First-principles data

With optB88-vdW//rev-vdW-DF2, we obtain for atomic N adsorbed on Al/Co-terminated CoAl(110) precovered with 4.4 N per nm² (0.91 nm² cell) (remark: the same calculation in rev-vdW-DF2 missed its lab check on clean surfaces; the program warned about an electronic state; the layer rearranges into a higher form than its reference, and a lower one may exist) a ΔE_form (ref. NH3(g) and H2(g)) of 0.67 eV and a ΔΔE_ads vs. clean surface (positive = weaker binding) of 0.66 eV.
With rev-vdW-DF2, we obtain for SiH2Cl* on NiSi2(111) (Si-terminated) with 8.7 Cl per nm² pre-adsorbed (1.15 nm² surface supercell) (remark: this method missed its lab check on clean surfaces; the surface itself rearranges; the layer rearranges into a higher form than its reference, and a lower one may exist) a reaction energy to form it from the gases SiH4, HCl and H2 of -0.12 eV and a ΔΔE_ads vs. clean surface (positive = weaker binding) of 1.40 eV.
With r2SCAN, we obtain for a silicon vacancy (V_Si) in the vicinity of the Si(111)-SiO2 interface (on the Si side, 4.0 Å from interface 1, site with 4 Si nearest neighbors, Fermi level at the Si valence band maximum, Si reservoir) (remark: one site in one model; a nearby site is lower; a lower state of another sort isn't counted; not checked against measurements) a formation energy, charge state +2 of 4.84 eV, a formation energy, charge state +1 of 4.18 eV, a formation energy, charge state -1 of 4.45 eV and a formation energy, charge state -2 of 5.37 eV.
With HSE06, we obtain for an C atom in an interstitial position near the boundary between nitrided SiO2 and 4H-SiC polar faces (2.2 Å into the amorphous SiO2 from interface 2, the C face, (000-1), of 4H-SiC against nitrided SiO2, bonded to 1 O + 1 Si at charge +2, bonded to 1 O + 2 Si at charge -2, Fermi level at the VBM of 4H-SiC, against graphite) (remark: one site in one model; includes a wider rearrangement of the stack; its rebonding leaves an atom further out short of a bond; the defect moves or rebonds away from this site; not converged with the cell's size; not checked against measurements) a formation energy, charge state -1 of 7.55 eV and a formation energy, charge state -2 of 10.72 eV.